{"compound": "Ge(111) with one H on each top Ge atom", "system": "etch step (*Ge)3GeBr + HF(g) → (*Ge)2GeBrF + *GeH (HF breaking the Ge-Ge back bond), 1.25 nm^2 surface supercell", "method": "r2SCAN+rVV10", "ZPVE correction to the activation barrier from the adsorbed state [eV]": -0.14, "zero-point vibrational energy correction to the TS energy, with separated reactants as the zero of energy [eV]": -0.08, "zero-point energy change upon adsorption prior to reaction [eV]": 0.05, "zero-point energy correction to the reaction energy, from separated reactants to product [eV]": 0.00}